DFT results

formula  symmetry  functional  average DOS within approximately ±0.2 eV of the Fermi level [states/eV per atom]  electron spin polarization in an energy window around EF [%]  largest single-site spin moment (m_max) [μB]
SnReSe4 (tin rhenium selenide)  P2/m, no. 10  r2SCAN+rVV10  0.428  17.29  1.468